Computed values

[r²SCAN ΔSCF on r²SCAN+rVV10 geometries] RuAl(110) (clean surface), F atom (bonded to Al and Ru of the surface; one of 3 alike) of reacted hexafluorobutadiene (split into 3 × F (on Al and Ru) and C4F3 (on Al and Ru)), surface concentration Γ = 1.00 nm⁻² (remark: not checked against measurements; other products may be lower): ΔEB(F 1s) + Φ(adsorbate-free surface), relative to the average over 6 F bonded to C in gaseous C4F6 = -5.46 eV, initial-state part of the F 1s shift (relative to F bonded to C in gaseous C4F6, a mean over 6 such atoms, after adding the adsorbate-free surface's work function) = -1.92 eV, final-state (screening) part of the F 1s shift (relative to F bonded to C in gaseous C4F6, a mean over 6 such atoms, after adding the adsorbate-free surface's work function) = -3.54 eV
[PBEsol on r²SCAN geometries] ZrC (Fm-3m, cubic), Ge_{Zr} defect (remark: not checked against measurements): solution energy of Ge relative to bulk Ge and bulk Zr = 6.50 eV
[binary-encounter-Bethe (BEB) theory on G0W0 levels//ωB97X-D3(BJ)] gaseous Ga(NEtMe)2, name: bis(ethylmethylamido)gallium (remark: this method missed its lab check): maximum total electron-impact ionization cross section = 26.8 Å²
[r²SCAN-D4//ωB97X-D3(BJ)] reactant adduct in the vapor-phase protolysis step TaCl5 + CH3SH → Ta(CH3S)Cl4 + HCl, calculated as a singlet (remark: not checked against measurements): H − H(separated reactants) at 298 K = -69.8 kJ mol⁻¹
[r²SCAN+rVV10 on rev-vdW-DF2 geometries] bare (100)-oriented TiN surface, ordered monolayer of the thiol C7H8S (R-SH → RS* + ½ H2, R = benzyl), 3.2 molecules/nm², 2 per cell (remark: not checked against measurements): reaction energy per molecule relative to the uncoated surface and gas-phase molecules (negative = favorable) = -1.74 eV, work function of the unfunctionalized surface = 2.79 eV
[ωB97M-V/SMD//B3LYP-D4] the aqueous oxidation of the Si-Ge bond of Si(GeH3)(OH)2-GeH3 (a cluster model of SiGe) by HO2⁻, 1 further explicit water, etchant at 1 mol/L, multistep oxidation (remark: this method missed its lab check; with so few waters the barrier may be far off; ωB97M-V's barriers for Ge and SiGe are far above those from measured etch rates): Gibbs free energy barrier at 25 °C (largest rise from the reactants or any preceding minimum) = 29.4 kJ mol⁻¹, log10 of the Eyring rate constant per bond (s⁻¹) at 25 °C and 1 M etchant = 7.6, log10 k_Eyring (second order, per bond, k in L mol⁻¹ s⁻¹, dilute limit, 25 °C) = 9.8
[DFT-r2SCAN] a-InZnO (In:Zn = 1:3), O atom (bonded to 1 In and 3 Zn; 1.98 Å from the defect) at an O vacancy (charge +2; the missing O was bonded to 2 In and 2 Zn; nearest metals Zn at 2.1 Å, Zn at 2.5 Å, In at 2.5 Å, Zn at 2.9 Å and In at 2.9 Å) (remark: not checked against measurements; a learned potential made the glass; includes a lasting rearrangement of the glass; without the cell's charged background, about 0.2 eV higher per unit of positive charge; with the core hole its sign may differ): O 1s binding energy shift without final-state effects, relative to the O average in the defect-free film = 0.14 eV, initial-state O 1s core-level binding energy shift relative to the same atom in the defect-free structure = 0.28 eV
[rev-vdW-DF2] bilayer of boron phosphide on WSSe (Se-W-S from the bottom) sliding from AbA Ba to AbA Cb stacking, stacking written from the bottom layer up, anion sites capitalized, lattice mismatch fully accommodated by strain (remark: not checked against measurements; sensitive to the choice of valence shells): interlayer binding energy (in AbA Cb stacking) = 22.38 meV/Å², sliding barrier (out of AbA Cb stacking) = 28.18 meV per unit cell, sliding barrier per area (out of AbA Cb stacking) = 3.136 meV/Å², sliding barrier (out of AbA Ba stacking) = 0.46 meV per unit cell, peak interlayer shear stress (out of AbA Cb stacking) = 583 MPa
[r²SCAN+rVV10] initially bare diamond(100), with symmetric dimers (2×1), after adsorbing 4.0 HF per nm², periodic surface cell, 1.01 nm² in area (remark: r2SCAN+rVV10's magnetism here may be an artefact; this method missed its lab check on level shifts): surface-modification-induced change in vacuum level relative to the electrostatic potential at the slab center = -0.17 eV
[binary-encounter-Bethe (BEB) theory on G0W0 levels//ωB97X-D3(BJ)] gaseous GeH(OMe), name: hydrido(methoxo)germanium (remark: not checked against measurements): electron energy E_max at peak ionization cross section = 69 eV
[r²SCAN on HSE06 geometries] α-quartz SiO2, S_{O}–P_{Si} center, charge 0, spin 1/2, about C1 symmetry, nucleus: S with 1 Si at 2.06 Å and 1 P at 2.23 Å, part of the defect, 2.23 Å from the atom with the most spin (remark: this charge is never the stable one; the isotropic part lacks core polarization): ³³S hfcc a_iso = 46.5 MHz, anisotropic ³³S hyperfine parameter b (A∥ = a + 2b) = 37.6 MHz
[r²SCAN+rVV10] H-terminated Si0.5Ge0.5(100)-(2×1) (one H per dimer atom), band of the symmetric C-H stretch of CH3 bonded to N (2 modes per cell) at the reacting site after the step Si-H* + Hf(NEtMe)4 → Si-Hf(NEtMe)3* + HNEtMe, computational cell 1.2 nm² in area (remark: one random arrangement of the alloy; the product may have lower forms): d_avg of the bonds involved in the stretching mode = 1.103 Å, bond-parallel Cartesian force constant k∥ between the two bonded atoms = 27.2 eV/Å²
[HISS] interstitial oxygen close to the interface of a HfO2/SiO2 bilayer on (001)-oriented Si0.5Ge0.5 biaxially strained to the Si lattice constant, 0.8 Å into the amorphous SiO2 from interface 1, the upper (001) face of Si0.5Ge0.5 against SiO2, bonded to 2 Si at charge 0, bonded to 2 Si at charge -2, Fermi level at the VBM of Si0.5Ge0.5, against O2 molecules (remark: one site in one model; its rebonding leaves an atom further out short of a bond; not converged with the cell's size; not checked against measurements): E_form(q = 0) = -2.18 eV, E_form(q = -1) = -1.51 eV
[r²SCAN+rVV10] wurtzite-type Zn0.67Mg0.33O(0001) capacitor with Ta-terminated TaC(111) electrodes at zero bias, 8 cation planes, zigzag-chain alloy, strained NaCl-structure TaC electrodes, single domain, cation planes numbered from the interface behind the polarization (remark: not checked against measurements; an interface reacted): cation–anion polar displacement along the film normal in cation plane 1 = 0.83 Å, cation–anion polar displacement along the film normal in cation plane 2 = 0.60 Å, cation–anion polar displacement along the film normal in cation plane 3 = 0.60 Å, cation–anion polar displacement along the film normal in cation plane 4 = 0.60 Å, cation–anion polar displacement along the film normal in cation plane 5 = 0.60 Å, cation–anion polar displacement along the film normal in cation plane 6 = 0.60 Å
[DD-PBE0 on HSE06 geometries] wurtzite ZnO (P63mc), Tc on Zn's site, charge +3, spin 1, about C3v symmetry, nucleus: Tc with 5 O at 1.83 to 2.11 Å, part of the defect and with the most spin (remark: not checked against measurements): ⁹⁹Tc quadrupole coupling χ = eQV_zz/h = 46.7 MHz
[detailed balance with unit sticking on r²SCAN+rVV10//rev-vdW-DF2] adsorbed MoBr3 on Si-terminated Mo5Si3(110) (remark: the same calculation in rev-vdW-DF2 missed its lab check on binding energies): log10 of the desorption rate constant in s⁻¹ at 200 °C = -34.9, log10 of the desorption rate constant in s⁻¹ at 300 °C = -25.5, log10 of the desorption rate constant in s⁻¹ at 400 °C = -19.0
[DFT-r2SCAN] wurtzite GaN (P63mc), Mg on Ga's site, charge -1, C3v symmetry, local vibrational mode: the 2nd highest of 2, in a phonon gap (remark: its lab check passed, but had no case like this): ²⁴Mg → ²⁶Mg isotope shift of the harmonic frequency (defect Mg atom substituted) = -5.1 cm-1
[r²SCAN on HSE06 geometries] bixbyite In2O3, Sn_{In}–C_{O} center, charge 0, spin 1/2, on the In site with 6 O at a mean 2.18 Å, about C1 symmetry, nucleus: In with 1 C at 2.15 Å and 5 O at 2.19 to 2.29 Å, 2.15 Å from the atom with the most spin (remark: the isotropic part lacks core polarization): A_iso(¹¹⁵In) = -157 MHz, anisotropic ¹¹⁵In hyperfine interaction constant b (A∥ = a + 2b) = 5.55 MHz
[RPBE on r²SCAN geometries] Pd2Si (P-62m, hexagonal), Nb in solid solution, chemical-potential range limited by precipitation of the pure elements or by vacancies forming spontaneously, without other compounds as competing phases (remark: the same calculation in r2SCAN missed its lab check): Q (V_Pd mechanism, equilibrium, Pd-rich, from the most stable site) = 3.94 eV, Si-rich equilibrium activation enthalpy of diffusion via V_Pd, with its most stable site as the zero of energy = 2.01 eV
[RPBE] substitutional Mn on the Si site at the Si-terminated CoSi2(111)/Ta-terminated WC-type TaN(0001) coincidence interface, one impurity atom per 0.86 nm², near-coincidence match of 7:12 surface cells, in-plane rotation 10.9°, misfit accommodated by straining TaN -2.2% and -2.2% (remark: the same calculation in r2SCAN missed its lab check; an idealized interface, with no sites tried inside the TaN; the conductor would break within itself first): Rice-Wang strengthening energy per solute atom (positive = strengthening, negative = embrittling), solute remaining on the CoSi2 surface = -0.53 eV
[r²SCAN+rVV10] ordered Mg0.5Zn0.5Se (P-4m2, tetragonal), C_{Zn} defect, alloy with ordered site occupancies: C–Se nearest-neighbour bond length for charge +1 = 2.00 Å, C off-site displacement, q = +1 = 0.35 Å, C–Se nearest-neighbour bond length for charge -1 = 1.99 Å, C off-site displacement, q = -1 = 1.68 Å, C–Se nearest-neighbour bond length for charge -2 = 1.88 Å, C off-site displacement, q = -2 = 1.98 Å
[rev-vdW-DF2] bilayer of GaSe-type GaInS2 (S-Ga-In-S from the bottom) on HfSe2 in AbC BaaB stacking, stacking written from the bottom layer up, anion sites capitalized, lattice mismatch fully accommodated by strain (remark: not checked against measurements; sensitive to the choice of valence shells): energy relative to AbC AccA stacking = 10.42 meV per unit cell, spacing of the atomic planes bounding the van der Waals gap = 3.119 Å
[DFT-HSE06] SiO2 on Si0.75Ge0.25(001) pseudomorphic to Si, Si atom (bonded to 1 H at 1.50 Å and 4 O at 1.68 to 1.76 Å; bonded to the added H; 3.3 Å into the amorphous SiO2 from the interface) at interstitial H (charge -1; 4.5 Å into the amorphous SiO2 from the interface) in a stack (remark: one small model of the interface; the alloy is an ordered stand-in): IAO partial charge on Si in the ground state = 1.53 e
[optB88-vdW//rev-vdW-DF2] SiH3CH3/Si-terminated Mo3Si(110) with an C precoverage of 11.1 nm⁻², slab area 1.35 × 10⁻¹⁴ cm² per cell (remark: the same calculation in rev-vdW-DF2 missed its lab check on clean surfaces; the surface itself rearranges; the layer rearranges into a lower form than its reference; an adsorbed state may be short-lived; it may split as it lands; the layer has a lower arrangement that the search missed; may include a further rebuilding of the surface; it binds differently on the clean surface): change in E_ads with respect to the pristine surface (positive = less strongly bound) = 0.83 eV